First-principles data

hydroxylated h-La$_{2}$O$_{3}$(0001) with 10.0 OH nm⁻², C atom (in C2H5Zn; bonded to 2 H, C and Zn) of the adsorbed product of the step O-H* + ZnEt2 → O-ZnEt* + C2H6, coverage 0.83 per nm²
functional: r²SCAN ΔSCF on r²SCAN+rVV10 geometries
remark: not checked against measurements; one of several forms of this termination; the surface is metastable, as it has a lower form; the product may have lower forms; a little less sure, as it converged slowly
C 1s core-level shift vs. C bonded to 2 H, C and Zn in gas-phase ZnEt2: -2.00 eV
final-state (screening) part of the C 1s shift (relative to C bonded to 2 H, C and Zn in gaseous ZnEt2): -0.88 eV

amorphous GaZnO_x (Ga/Zn = 5/1), O atom (bonded to 2 Ga and 1 Zn; 3.33 Å from the defect) at an O vacancy (charge +2; the missing O was bonded to 3 Ga and 1 Zn; nearest metals Zn at 2.3 Å, Ga at 2.4 Å, Ga at 2.5 Å, Ga at 2.6 Å and Ga at 3.2 Å)
functional: LAK on r²SCAN geometries
remark: such values missed their lab check; a learned potential made the glass; includes a lasting rearrangement of the glass
¹⁷O quadrupolar coupling constant C_Q: 5.00 MHz

oxidative attack of H$_{2}$O$_{2}$ together with HF on the Si–Si bond of the silicon model cluster SiH$_{2}$F-SiH$_{3}$ in water, 3 further explicit waters, etchant at 1 mol/L, its parts already together, one-step oxidation
functional: r²SCAN-D4/SMD//B3LYP-D4
remark: this method missed its lab check; the change with temperature is unreliable
log10 k (Eyring, per bond, k in s⁻¹, 80 °C, 1 M preassociated etchant): 5.6

reaction Ru(CH2CHCHCH2)(PhEt)* → Ru(cyclo[C(CHCH3)CHCHCHCHCH])(CH2CHCHCH2)* + H* on Ru(0001) precovered with 1.3 PhEt per nm², 1.59 nm² cell, PhEt: ethylbenzene
functional: harmonic transition-state theory on RPBE//rev-vdW-DF2
remark: an adsorbate's ring lies on the surface, and has nearly left its metal; may be too fast, as any rise to the separated fragments isn't counted; the reactant is unbound in this method, so this means little
log₁₀ of the forward rate constant k$_{f}$ (s⁻¹) at 200 °C: 6.1

SiMe3Cl adsorbed on amorphous Si3N4 with 4.3 F and 4.3 NH per nm², coverage 0.86 per nm², intact
functional: r²SCAN+rVV10
remark: one small patch, and a learned potential made the glass; the surface is metastable, as it has a lower form
E$_{def}$,surf: 0.02 eV
deformation energy of the adsorbate: 0.01 eV
interaction energy of the strained adsorbate and surface in the distortion/interaction analysis: -0.64 eV
nonlocal correlation contribution to the adsorption energy (dispersion): -0.36 eV

a Si dangling bond (backed by three O) near the interface of SiO2 on Si(001) (model 2), 2.6 Å into the amorphous SiO2 from interface 1, total charge 0, reaction: Si-Cl + H2O → Si-OH + HCl
functional: r²SCAN+rVV10 + transition-state theory with a kT/h prefactor
remark: one path at one site in one model; not checked against measurements
log₁₀ of the forward reaction rate (s⁻¹) including zero-point energy at 125 °C: -1.5
log₁₀ of the forward reaction rate (s⁻¹) including zero-point energy at 400 °C: 4.6
zero-point-corrected log10 of the reverse reaction rate in s⁻¹ at 125 °C: -8.0
zero-point-corrected log10 of the reverse reaction rate in s⁻¹ at 400 °C: 0.8

monoclinic hafnium(IV) oxide (space group P2$_{1}$/c), tantalum atom occupying a hafnium lattice site neighboring an yttrium atom occupying a hafnium lattice site, charge -1, spin 1/2, about C1 symmetry, nucleus: Hf with 7 O at 2.06 to 2.25 Å, 3.43 Å from the atom with the most spin
functional: HSE06
∫(ρ↑ − ρ↓) dV over the atom's Voronoi cell: 0.008 electrons
d contribution to the site's PAW-sphere spin magnetisation: 0.008 electrons

zinc-blende gallium monoarsenide (space group F-43m), antisite gallium on the arsenic sublattice neighboring the hydrogen interstitial, charge 0, spin 1/2, about Cs symmetry, nucleus: As with 4 Ga at 2.44 to 2.46 Å, 4.11 Å from the atom with the most spin, mean of 2 alike
functional: HSE06
remark: the isotropic part lacks core polarization; in a test radical the isotropic part was over 25% off the all-electron value
⁷⁵As isotropic hyperfine coupling constant a$_{iso}$: 24.8 MHz
b(⁷⁵As) (anisotropic hf term, A∥ = a + 2b): 14.8 MHz

diamond cubic Si (space group Fd-3m), Ba on Si's site, charge +1, 1 unpaired electron, Ba relaxed off the site, no free-carrier scattering, 1e20 defects/cm³, 300 K, relaxation-time approximation
functional: HSE06 (partly with r²SCAN force constants) + T-matrix and Boltzmann transport
remark: the same calculation in r2SCAN missed its lab check on dopants that give free carriers; leaves out scattering by the defect's spin or reorientation; from a small supercell, whose images affect the defect strongly; rough, as an atom is too loosely held to be harmonic
cut-off frequency below which phonon modes account for 50% of the lattice heat conduction: 3.1 THz
mean free path below which phonons carry 50% of the heat: 45 nm

orthorhombic yttrium(III) fluoride (space group Pnma), rhenium atom occupying an yttrium lattice site
functional: HSE06
remark: this charge state isn't settled
nearest-neighbor Re-F distance (charge state +1): 1.95 Å
off-center displacement of Re (charge state +1): 0.47 Å
nearest-neighbor Re-F distance (charge state 0): 1.99 Å
off-center displacement of Re (charge state 0): 0.61 Å
nearest-neighbor Re-F distance (charge state -1): 2.35 Å
off-center displacement of Re (charge state -1): 0.08 Å

CH$_{3}$CH(CH$_{3}$)O adsorbate on the Si/Ti-terminated Ti$_{5}$Si$_{3}$(0001) facet
functional: r²SCAN+rVV10//rev-vdW-DF2
remark: the same calculation in rev-vdW-DF2 missed its lab check; run without spin, with rev-vdW-DF2's change with spin added; the program warned about an electronic state
energy of formation from CH$_{4}$(g), H$_{2}$O(g) and H$_{2}$(g): -0.61 eV

Al$_{3}$Ni$_{2}$ (space group P-3m1), carbon interstitial, under 1 bar each of CH4 and H2, if no compound forms
functional: r2SCAN
remark: not checked against measurements
base-10 logarithm of the solid solubility of carbon at 800 °C in atoms per matrix atom: -12.1